Computed values

[r2SCAN meta-GGA] ScMnCo4Al2 (space group P4/mmm, #123): G-modulus = 107 GPa, modulus of elasticity = 258 GPa
[r²SCAN+U] SnMo2O6 (space group P2_1/c, #14): G-modulus = 93 GPa, modulus of elasticity = 246 GPa
[r²SCAN+rVV10] YGaTe2 (space group R-3m, #166): G-modulus = 26 GPa, modulus of elasticity = 63 GPa
[r2SCAN meta-GGA] rock-salt scandium monoselenide (space group Fm-3m, #225): G-modulus = 45 GPa, modulus of elasticity = 116 GPa
[r²SCAN+rVV10] DySi3O (space group P-3m1, #164): G-modulus = 70 GPa, modulus of elasticity = 174 GPa
[r²SCAN+rVV10] LiTaI6 (space group R-3, #148): G-modulus = 12 GPa, modulus of elasticity = 30 GPa
[r2SCAN meta-GGA] HfW2O8 (hafnium tungstate) (space group P2_13, #198): G-modulus = 34 GPa, modulus of elasticity = 93 GPa
[r2SCAN meta-GGA] YGaGe (space group Cmcm): G-modulus = 45 GPa, modulus of elasticity = 114 GPa